DFT results

At the SCAN+rVV10 level, Ti5TeS3 in #8 (fixed Zr5TeS3 cell) (remark: doubtful: a control may not isolate what it is meant to, or may not be quite as described) shows a density of states within about 0.2 eV of the Fermi energy of 0.673 states/eV per atom.
According to SCAN+rVV10, Hf3CrN4 in R-3m has a density of states within about 0.2 eV of the Fermi energy of 0.243 states/eV per atom, a spin polarisation near the Fermi level of -21.89 % and a maximum spin magnetic moment on a single atom of 2.208 μB.
According to DFT-PBEsol, Sc2Cu2Al2InSn in Cmmm (+2.25% biaxial strain in the (100) plane, other dimensions held) has a density of states within about 0.2 eV of the Fermi energy of 0.460 states/eV per atom, a strain energy per atom of 10.98 meV/atom and a mean biaxial stress (tension positive) of 4.232 GPa.
According to optPBE-vdW, WPdNi2Ge2 in #99 has a density of states within about 0.2 eV of the Fermi energy of 0.765 states/eV per atom.
According to BEEF-vdW, Ru9Ir in P-6m2 has a density of states within about 0.2 eV of the Fermi energy of 0.881 states/eV per atom.
At the rev-vdW-DF2 level, TiVPtSe6 in #8 shows a density of states within about 0.2 eV of the Fermi energy of 0.369 states/eV per atom, a spin polarisation near the Fermi level of 73.59 % and a maximum spin magnetic moment on a single atom of 1.017 μB.
At the DFT-PBEsol level, Mn2STe in #26 (fixed Mg2STe cell) shows a density of states within about 0.2 eV of the Fermi energy of 0.351 states/eV per atom, a spin polarisation near the Fermi level of -69.84 % and a maximum spin magnetic moment on a single atom of 4.269 μB.
According to r2SCAN+rVV10, La2RhIn4Pb2 in #139 has a density of states within about 0.2 eV of the Fermi energy of 0.390 states/eV per atom.
According to MS-PBEl, Ti4GaSn in #187 has a density of states within about 0.2 eV of the Fermi energy of 0.943 states/eV per atom.
According to DFT-PBEsol, RbAgBr3 in #87 (+2% uniaxial deformation along [100]) has a density of states within about 0.2 eV of the Fermi energy of 0.220 states/eV per atom, a strain energy per atom of -0.038 meV/atom and a uniaxial stress (tension positive) of 0.192 GPa.
At the HISS level, HfPdCu in #107 (under biaxial strain of -1.5% in the (110) plane, other dimensions fixed) shows a density of states within about 0.2 eV of the Fermi energy of 0.258 states/eV per atom, a ⟨vF⟩ of 7.050 10⁵ m/s, a strain energy per atom of 9.651 meV/atom and a mean biaxial stress (tension positive) of -6.714 GPa.
At the DFT (LDA) level, Cu3ZnAl2 in #123 shows a density of states within about 0.2 eV of the Fermi energy of 0.221 states/eV per atom.
According to DFT-r2SCAN, Ni3S2 in #63 has a density of states within about 0.2 eV of the Fermi energy of 0.741 states/eV per atom.
At the optPBE-vdW level, Ru2NiAl in #225 ((001) biaxial strain, ε = -1%) shows a density of states within about 0.2 eV of the Fermi energy of 1.186 states/eV per atom, a ⟨vF⟩ of 2.641 10⁵ m/s, a strain energy per atom of 1.669 meV/atom and a mean biaxial stress (tension positive) of -1.927 GPa.
At the HISS level, BaSrCaLaTe4 in #10 shows a density of states within about 0.2 eV of the Fermi energy of 0.291 states/eV per atom.
At the DFT (LDA) level, Ca4AuCu3 in #25 shows a density of states within about 0.2 eV of the Fermi energy of 0.535 states/eV per atom.